Ta2PdAl3 (P63/mmc), neutral Pd-on-Al antisite, 36-atom cell, from the pure elements by r2SCAN+SOC (remark: doubtful: it includes the strain energy of another functional's geometry) => energy of formation 0.57 eV
CuAlSnSe₄ (Imma, No. 74), neutral Sn-on-Cu antisite defect, 28-atom supercell, elemental reference states by MACE-MPA-0 (machine-learned potential) => energy of formation 1.00 eV